DFT results

| Crystal | Space group | Case | Method | Result | expt. |
|---|---|---|---|---|---|
| KSn2I5 | I4/mcm, #140 | - | r2SCAN+rVV10 | density 5.02 g/cm³; energy above competing phases 4 meV/atom; cohesive energy 2.70 eV/atom | - |
| CoNiB | Fmmm, #69 | - | r2SCAN meta-GGA | density 8.28 g/cm³; energy above competing phases 20 meV/atom; cohesive energy 5.41 eV/atom; states at Fermi level 0.54 per eV per atom | - |
| CuFeCl4 | P-42c | - | r2SCAN+U | density 2.90 g/cm³; energy above competing phases 59 meV/atom | - |
| Zr2CBr2 | R-3m, #166 | - | r2SCAN+rVV10 | density 5.86 g/cm³; cohesive energy 5.99 eV/atom; states at Fermi level 0.23 per eV per atom | - |
| Ni2Ga | Pnma | no spin | r2SCAN meta-GGA | density 9.11 g/cm³; cohesive energy 4.38 eV/atom; states at Fermi level 0.67 per eV per atom | - |
| La2CuSbS5 | Ima2 | - | r2SCAN+rVV10 | density 5.40 g/cm³; cohesive energy 4.99 eV/atom | - |
| AgMnRuBr6 | P312, #149 | - | r2SCAN+U+rVV10 | density 5.13 g/cm³; states at Fermi level 0.12 per eV per atom | - |
| FeNi3B2 | Fmm2, #42 | - | r2SCAN meta-GGA | density 8.04 g/cm³; energy above competing phases 49 meV/atom; cohesive energy 5.40 eV/atom; states at Fermi level 0.60 per eV per atom | - |
| hexagonal RbMnCl3 | P63/mmc, #194 | - | r2SCAN+U | density 3.08 g/cm³; energy above competing phases -7 meV/atom | density 3.09 g/cm³ (hexagonal, hexagonal BaTiO3 type, pycnometry) |
| berlinite AlPO4 | P3221, #154 | - | GGA-PBE | density 2.46 g/cm³; energy above competing phases 9 meV/atom; cohesive energy 5.85 eV/atom | density 2.56 g/cm³ (trigonal, single crystal, 298 K) |
| BaB3O5Cl | P-421m, #113 | - | r2SCAN meta-GGA | density 3.39 g/cm³; energy above competing phases 81 meV/atom; cohesive energy 6.30 eV/atom | - |
| Cs2RbYF6 | Fm-3m, #225 | - | GGA-PBE | density 3.90 g/cm³; energy above competing phases 4 meV/atom; cohesive energy 4.65 eV/atom | - |